First-principles data

Task: estimate the DFT-HSE06 result for the (10-10) surface of D019 Fe3Ge in P63/mmc (13.1 Å film) (remark: doubtful).
Answer: work function Φ 4.59 eV

Task: estimate the HSEsol+SOC result for the LaAsP (110) surface in P21/c, no. 14 (10.1 Å film).
Answer: work function Φ 3.74 eV

Task: estimate the DFT-PBEsol result for the TiNb2Mo3 (010) surface in Cmm2, no. 35 (6.8 Å film).
Answer: work function Φ 4.72 eV

Q: What does DFT-HSE06 give for the MgRh2Zn2 (100) surface in P4/mbm, no. 127 (13.8 Å film)?
A: The work function Φ is 4.15 eV.

Task: estimate the DFT-PBEsol result for the (010) surface of Sr2Au2Sb in Immm (9.9 Å film).
Answer: work function Φ 3.62 eV

Task: estimate the DFT-PBEsol result for the Nb6PtGa (100) surface in I4/mmm, no. 139 (4.8 Å film).
Answer: work function Φ 4.51 eV

Task: estimate the DFT (LDA) result for the (100) surface of ScPd2Cu in I4/mmm (10.1 Å film).
Answer: work function Φ 3.99 eV

Q: What does DFT-PBEsol give for the MgCo3Al2 (110) surface in P4/mmm, no. 123 (8.1 Å film)?
A: The work function Φ is 4.53 eV.

Task: estimate the DFT-HSE06 result for the Zr4AuGe (101) surface in P4/mcc, no. 124 (4.2 Å film).
Answer: work function Φ 3.73 eV

Q: What does DFT-PBEsol give for the Nb2Mo3 (110) surface in P4/mmm, no. 123 (9.0 Å film)?
A: The work function Φ is 4.51 eV.

Q: What does HISS give for a slab model of the (001) surface of Mg6Pt5Ag (about 14 Å thick ({101} on the underlying tetragonal axes), with Zn for the outermost Mg)?
A: The work function Φ is 4.72 eV.

Task: estimate the HISS result for the (110) surface of MgNbCo2 in Fm-3m (6.3 Å film).
Answer: work function Φ 4.43 eV

Q: What does r2SCAN+rVV10 give for the Ir2NiCu2Al5 (010) surface in Amm2, no. 38 (4.2 Å film)?
A: The work function Φ is 4.92 eV.

Q: What does vdW-DF2 give for the Tc2P3 (100) surface in C2/m, no. 12 (15.3 Å film)?
A: The work function Φ is 5.41 eV.

Task: estimate the DFT-r2SCAN result for the (001) surface of Y2FeC2 in C2/m (5.6 Å film) (remark: doubtful: the cell isn't fully relaxed).
Answer: work function Φ 2.20 eV

Task: estimate the HSE03+SOC result for a slab model of the (11-20) surface of Co2NiSi3 (about 8 Å thick ({110} on the underlying cubic axes), with Ir for the outermost Co).
Answer: work function Φ 4.79 eV